{"compound": "NiSi", "space_group": "Pnma", "system": "magnesium at the nickel position", "method": "PBEsol + defect scattering theory", "remark": "not checked against measurements", "Δρ_0,avg/c in the dilute limit [μΩ cm per at.%]": 13.8}
{"compound": "one Au atom on free-standing monolayer InSe with one Se vacancy in the upper face", "system": "at the transition state for passing through", "method": "r2SCAN+rVV10", "sheet deformation energy [eV]": 0.28}
{"compound": "Si2N2O", "space_group": "Cmc21", "system": "antimony at the silicon position, charge-state-specific ground-state geometry", "method": "hybrid DFT (HSE06)", "remark": "not checked against measurements", "(-/0) thermodynamic transition level above the valence band edge [eV]": 3.27, "linear pressure coefficient of ε(0/-1) − E_VBM [meV/GPa]": 25, "d[E_C − ε(0/-1)]/dP [meV/GPa]": 33}
{"compound": "O vacancy holding two H in amorphous InGaZnO4 (cooled at 270 K/ps)", "system": "mean of the values at the individual sites", "method": "HSE06 + transition-state theory with r2SCAN prefactors", "remark": "a learned potential made the glass; not checked against measurements", "lg(k/s⁻¹) for the lowest-barrier H jump from metal to metal at 100 °C in charge state 0": 0.6, "lg(k/s⁻¹) for the lowest-barrier H jump from metal to metal at 250 °C in charge state 0": 4.1, "lg(k/s⁻¹) for the lowest-barrier H jump from metal to metal at 400 °C in charge state 0": 6.0}
{"compound": "low-cristobalite SiO2(101) with single (non-geminal) silanols at an areal density of 4.9 nm⁻²", "system": "ordered monolayer of the silanetriol C8H20O3Si (O-H* + R-Si(OH)3 → O-Si(OH)2R* + H2O, R = octyl), areal density 2.45 nm⁻², 1-molecule supercell", "method": "BEEF-vdW on rev-vdW-DF2 geometries", "remark": "not checked against measurements; the silanes aren't cross-linked", "average reaction energy per adsorbate (uncoated surface and gas as reference, negative = favourable) [eV]": -1.19}
{"compound": "TiN(001)/a-HfO2/TiN(001) stack with 5.2 extra O atoms per nm²", "system": "Hf atom (bonded to 6 O at 1.98 to 2.21 Å; 2.1 Å from the defect's centre; 5.4 Å into the amorphous HfO2 from the electrode's outer plane) at an O vacancy (4.2 Å into the amorphous HfO2 from the electrode's outer plane) in a stack", "method": "PBEsol ΔSCF on r2SCAN geometries", "remark": "atoms' shifts narrowly missed their lab check; one small model of the interface; the stack has a lower, rebuilt form; includes a wider rearrangement of the stack; the shift's zero is unsure by a few tenths of an eV; the frozen core made Hf's shifts 21% too large in test molecules", "ΔE_B(Hf 4f) relative to the mean E_B 3 to 5.5 Å from the metal in amorphous HfO2 without the defect [eV]": -0.12, "Hf 4f initial-state BE shift relative to the average for atoms between 3 and 5.5 Å from the metal in pristine amorphous HfO2 [eV]": -0.21, "final-state binding-energy shift ΔE_final of Hf 4f w.r.t. the site average in pristine a-HfO2 at a distance of 3 to 5.5 Å from the metal [eV]": 0.09}
{"compound": "a-InGaZnO (In:Ga:Zn = 4:1:1)", "system": "O atom (bonded to 3 In and 1 Zn; 3.76 Å from the defect) at interstitial H (charge -1; as H on metal; nearest metals In at 1.9 Å, In at 2.1 Å, In at 2.9 Å, In at 3.0 Å and Zn at 3.4 Å)", "method": "HSE06 on r2SCAN geometries", "remark": "such values missed their lab check; a learned potential made the glass; usually not the lowest form at this charge; the sign means little, as η is near 1", "¹⁷O quadrupolar coupling constant C_Q [MHz]": 1.71}
{"compound": "clean Ru(0001) versus hydroxylated monoclinic ZrO2(-111) with bridging OH at 4.5 per nm²", "system": "initial uptake of tricarbonyl(trimethylenemethane)ruthenium after the inhibitor aniline (100 Pa; a full layer wherever it stays), 10 Pa precursor partial pressure", "method": "transition-state theory on r2SCAN+rVV10 (no better than guessing on published processes)", "remark": "this method missed its lab check on sticking probabilities; first steps on ideal surfaces, not a film's selectivity; the limits are for a further step that takes 1 s or no time; this approach missed its lab check on selectivity; uptake on Ru(0001) may be too high", "lower limit of log10 of the uptake-rate ratio Ru(0001)/ZrO2 at 150 °C": 16.2, "upper bound for the uptake rate on Ru(0001) relative to that on ZrO2, as log10, at 150 °C": 19.0}
{"compound": "amorphous In-Ga-Zn oxide (In:Ga:Zn = 4:2:3)", "system": "O atom (bonded to 2 In and 1 Ga at 1.91 to 2.16 Å), defect-free, quenched sample 4", "method": "DFT (r2SCAN)", "remark": "such values missed their lab check; a learned potential made the glass", "¹⁷O quadrupolar coupling constant C_Q [MHz]": 3.86, "asymmetry η_Q of the quadrupole coupling tensor": 0.37}
{"compound": "Cu at the coincidence interface of Rh(111) with β-Si3N4(0001)", "system": "one solute atom per 1.56 nm², matched at 25:3 surface cells, rotated by 30°, Si3N4 strained by 2% and 2%", "method": "RPBE", "remark": "the same calculation in r2SCAN missed its lab check; an idealized interface, with no sites tried inside the Si3N4", "change in ideal work of separation per segregant atom, Rice-Wang thermodynamic model, segregant on the Rh fracture surface (negative if embrittling) [eV]": 0.17}
{"compound": "HfO2(-111) (monoclinic, hydroxylated, terminal OH 2.3/nm², bridging OH 2.3/nm²)", "system": "band of the antisymmetric C-H stretch of CH2 bonded to C and S (mixed with the antisymmetric C-H stretch of CH3 bonded to C; one mode per cell) at the reacting site after the step OH* + EtSH → SEt* + H2O, in-plane cell area of 1.3 nm²", "method": "rev-vdW-DF2", "remark": "the product may have lower forms", "bond length averaged over the stretching bonds [angstrom]": 1.100}
{"compound": "bond-breaking step that turns adsorbed CH3I into adsorbed CH3 plus iodine adatom on N/Ti-terminated TiN(100)", "method": "r2SCAN+rVV10//rev-vdW-DF2", "remark": "the same calculation in rev-vdW-DF2 missed its lab check", "barrier height from the adsorbed reactant to the transition state [eV]": 0.05, "E_TS relative to the gas-phase reactant [eV]": -0.58}
{"compound": "180° polarization domain wall on the (010) plane of orthorhombic ZrO2 (space group No. 29, Pca2_1)", "system": "with polar layers in register and the tetragonal pattern intact, strained +2% biaxially in the plane normal to the polar axis", "method": "r2SCAN+rVV10", "mean Zr bond length in the bulk-like region of a domain [angstrom]": 2.181, "average length of the bonds formed by Zr at the domain boundary [angstrom]": 2.201, "mean bond length l_av of Zr at the top of the barrier to domain-wall motion [angstrom]": 2.241}
{"compound": "Bi substitutional at the Ga site of freestanding single-layer GaSe", "method": "rev-vdW-DF2", "remark": "its spin or shape changed in this method; such values missed their lab check", "(-/0) thermodynamic transition level above the valence band edge [eV]": 2.13, "(-/0) thermodynamic transition level below the conduction band edge [eV]": -0.27, "charge-state transition energy E(0/-1) on the absolute vacuum scale [eV]": -3.89, "(2-/-) thermodynamic transition level above the valence band edge [eV]": 2.72, "(2-/-) thermodynamic transition level below the conduction band edge [eV]": -0.85, "charge-state transition energy E(-1/-2) on the absolute vacuum scale [eV]": -3.30}
{"compound": "unsupported 6-cation-layer slab model of the brookite TiO2 (210) surface", "system": "Miller indices referred to a 9.2 × 5.4 × 5.1 Å cell, clean surface", "method": "PBEsol on r2SCAN+rVV10 geometries", "remark": "not checked against measurements", "E_surf (mean of both faces) [J m-2]": 0.8, "abs. face-to-face vacuum-level offset [eV]": 0.02}
{"compound": "a-Si3N4 surface bearing 4.3 NH2 groups and 4.3 NH groups per nm²", "system": "reaction N-H* + SiCl4 → N-SiCl3* + HCl, A = 1.16 nm² per cell", "method": "optB88-vdW//r2SCAN+rVV10", "remark": "r2SCAN+rVV10 missed its lab check on barriers; includes a surface proton's move; its edge-sharing tetrahedra may be unusually reactive; one patch of a glass that a learned potential made; the slab has a lower form", "energy barrier with respect to the adsorbed state [eV]": 0.65}
{"compound": "gas-phase ligand exchange Cu(hfac)(vtms) + AlH3 → CuH(vtms) + AlH2(hfac)", "system": "hfac: hexafluoroacetylacetonate, vtms: vinyltrimethylsilane, SiC5H12", "method": "ωB97M-V//ωB97X-D3(BJ)", "remark": "not checked against measurements", "singlet TS enthalpy at 298 K with respect to the isolated reactants (step 2 of 2) [kJ/mol]": -135.0}
{"compound": "reaction Cu(dmap)* → Cu(CH3N(CH3)CH2C(CH3)O)* + H* on Cu(111)", "system": "dmap: 1-dimethylamino-2-propoxide", "method": "rev-vdW-DF2", "remark": "this method puts whole depositions too far uphill", "surface reaction energy ΔE, each adsorbate in its own cell [eV]": 0.36}
{"compound": "diamond (C)", "system": "interstitial lithium atom, net charge -1 e", "method": "DFT (PBEsol)", "remark": "from a small supercell, whose images affect the defect strongly", "d(Li–C) to the closest C atom [angstrom]": 1.61, "bond-stretching force constant k between Li and its nearest C neighbor [eV/Å²]": 17.0, "Li–C distance to the 2nd nearest C atom [angstrom]": 1.63, "Li–C stretching force constant for the 2nd nearest C atom [eV/Å²]": 16.6, "interatomic distance r(Li–C) to the 3rd through 5th closest C atoms [angstrom]": 1.73, "radial force constant per pair for the 3rd to 5th shortest Li–C distances [eV/Å²]": 10.3}
{"compound": "Ga(acac)3(s)", "system": "molecular solid in P21/c, primitive cell of 4 formula units, assumed to pack like the corresponding aluminum compound", "method": "PBE0-D4//rev-vdW-DF2", "remark": "the same calculation in rev-vdW-DF2 missed its lab check on differences between like compounds; melting and decomposition are ignored; this method overstates metal-organics' vapor pressures, on average over tenfold; a very soft mode may overstate the entropy and pressure", "log10 vapour pressure (Pa) at 25 °C": -1.4, "log10 vapour pressure (Pa) at 75 °C": 1.7, "log10 vapour pressure (Pa) at 125 °C": 4.1, "log10 vapour pressure (Pa) at 175 °C": 5.9, "T_sub at a vapor pressure of 1 Torr [K]": 355}
{"compound": "distorted form of the adsorbate-free c-TaN(100) surface", "system": "O atom (bonded to O, and to Ta of the surface; one of 2 alike) of intact adsorbed O2, surface coverage 0.65 nm⁻²", "method": "r2SCAN ΔSCF on r2SCAN+rVV10 geometries", "remark": "not checked against measurements; the thin slab distorts; the surface is metastable, as it has a lower form; the slab is probably too thin, so it may be 0.4 eV off; at best metastable, as a reacted form is lower", "work-function-corrected O 1s binding energy shift vs. O with 2 bonded H neighbours in H2O vapour (Φ of the adsorbate-free surface added) [eV]": -5.73, "O 1s BE shift due to initial-state effects, relative to O with bonds to 2 H in H2O vapor, with the adsorbate-free surface's WF added [eV]": 0.29, "screening contribution to the O 1s binding energy shift with respect to O bound to 2 H in gaseous H2O, with the work function of the adsorbate-free surface added [eV]": -6.02}
{"compound": "gas-phase reaction Ag(OtBu) → Ag(OH) + Me2C=CH2", "method": "ωB97M-V", "remark": "the program warned about an electronic state", "magnitude of the imaginary vibrational frequency at the first-order saddle point [cm-1]": 1213, "C···H separation in the TS structure for the bond undergoing scission [angstrom]": 1.606, "O···C separation in the TS structure for the bond undergoing scission [angstrom]": 1.561, "O···H separation in the TS structure for the nascent bond [angstrom]": 1.101}
{"compound": "polar orthorhombic (Pca21) Hf0.5Zr0.5O2 with Sc on 18.8% of the cation sites and compensating vacancies on 4.69% of the O sites", "system": "stress-free, one quasi-random Hf13Zr13Sc6O61 cell", "method": "hybrid DFT (HSE06)", "remark": "not checked against measurements; the polar phase is strongly distorted; a more distorted form of the stress-free polar phase is lower", "mean high-frequency relative permittivity": 4.43}
{"compound": "L12 Al3Lu", "system": "cell and coordinates from the r²SCAN meta-GGA", "method": "HSE06 + Boltzmann transport with a constant mean free path", "remark": "not checked against measurements", "orbital MR (B ⊥ I, Bλ = 100 T nm, three-axis average) [%]": 0.82, "orbital MR (B ⊥ I, Bλ = 1000 T nm, three-axis average) [%]": 21, "longitudinal orbital magnetoresistance Δρ/ρ at Bℓ = 100 T nm, averaged over three axes [%]": 0.41, "longitudinal orbital magnetoresistance Δρ/ρ at Bℓ = 1000 T nm, averaged over three axes [%]": 12}